Computed values

adsorbate-free Rh(111), band of the Al-C stretch of CH3 bonded to Al (mixed with the rock of CH3 bonded to Al; one mode per cell) at the reacting site after the step AlMe3 → AlMe2* + Me*, cell covering 1.0 square nanometres by r²SCAN+rVV10 (remark: the product may have lower forms) -> mean length of the bonds involved in the stretch 1.948 Å, longitudinal interatomic force constant (Cartesian IFC) of the bond 12.1 eV/Å², fraction of the band's vibrational character from the assigned motion 48 %